[HSE06 ΔSCF on r2SCAN+rVV10 geometries] dehydrated a-SiO2 (strained, exposed Si sites, 1.4 free OH nm⁻²), C atom (in C8H11O2Si; bonded to H and 2 C; one of 5 alike) of reacted SiPh(OMe)3 (split into C8H11O2Si (on O) and CH3O (on Si)), areal coverage of 0.69 per square nanometer (remark: its lab check passed, but had no case like this; one small patch, and a learned potential made the glass; the surface is metastable, as it has a lower form; other products may be lower): core-level C 1s binding energy (from the vacuum level of the adsorbate-free surface, calibrated to one measured line) = 289.58 eV